Simulation summary

Within r2SCAN, Al5GaN6 in P4/mmm, No. 123 (constrained to the Al5InN6 lattice) is found to have a mean distance to the closest neighbouring atom of 2.057 Å and an avg. NN distance at the Ga site (6 neighbors) of 2.117 Å.
Hf2TiS3Se3 in P3m1, No. 156 (+2.4% biaxial (0001) strain at constant perpendicular cell length) was studied in PBE+D3(BJ), where its mean distance to the closest neighbouring atom equals 2.559 Å, its minimum first-shell distance around Ti equals 2.453 Å and its longest Ti bond length in the first coordination shell equals 2.619 Å.
Within PBEsol, Pt2PdNiSi4 in Pm, No. 6 (+2.4% shear deformation between [100] and [010]) is found to have a mean distance to the closest neighbouring atom of 2.366 Å, a minimum first-shell distance around Pt of 2.348 Å and a longest Pt bond length in the first coordination shell of 2.867 Å.
InGaPSb in Cm, No. 8 (-2.4% [001] uniaxial strain, lateral dimensions fixed) was studied in PBEsol, where its mean distance to the closest neighbouring atom equals 2.463 Å, its minimum first-shell distance around Sb equals 2.592 Å and its longest Sb bond length in the first coordination shell equals 2.844 Å.
Within PBE, Hg3Cd3STe5 in Pmmm, No. 47 (constrained to the Pb3Cd3STe5 lattice) is found to have a mean distance to the closest neighbouring atom of 3.028 Å and an avg. NN distance at the Hg site (6 neighbors) of 3.140 Å.
CuWMoAl in F-43m, No. 216 (constrained to the TiWMoAl lattice) was studied in PBE, where its mean distance to the closest neighbouring atom equals 2.735 Å and its avg. NN distance at the Cu site (8 neighbors) equals 2.735 Å.
Within PBE, a two-dimensional crystal of Hf3ZrSe8 (+1.5% uniaxial strain along the shortest lattice vector) is found to have a mean distance to the closest neighbouring atom of 2.688 Å, a thickness excluding van der Waals radii of 3.135 Å, a minimum first-shell distance around Se of 2.684 Å, a longest Se bond length in the first coordination shell of 2.712 Å and an in-plane transverse strain of -0.298 %.
Within PBE, Ta3Mn3Al2 in R3m, No. 160 (constrained to the V3Mn3Al2 lattice) is found to have a mean distance to the closest neighbouring atom of 2.477 Å and an avg. NN distance at the Ta site (8 neighbors) of 2.586 Å.
Within PBE, NbMoN2 in P6_3/mmc, No. 194 (constrained to the WMoN2 lattice) is found to have a mean distance to the closest neighbouring atom of 2.162 Å and an avg. NN distance at the Nb site (6 neighbors) of 2.241 Å.
CaAl2 in Fd-3m (on the lattice of CaPd2) was studied in r2SCAN, where its mean distance to the closest neighbouring atom equals 2.872 Å and its avg. NN distance at the Al site (6 neighbors) equals 2.715 Å.
Within PBE, a two-dimensional crystal of HfZrTiSe6 (both in-plane lattice constants changed by +1.2%) is found to have a mean distance to the closest neighbouring atom of 2.637 Å, a thickness excluding van der Waals radii of 3.179 Å, a minimum first-shell distance around Hf of 2.671 Å and a longest Hf bond length in the first coordination shell of 2.705 Å.
Within LDA, Zr2Ti3N5 in R-3m (+4.5% shear strain between [0001] and [1-100]) is found to have a mean distance to the closest neighbouring atom of 2.093 Å, a minimum first-shell distance around Ti of 2.070 Å and a longest Ti bond length in the first coordination shell of 2.145 Å.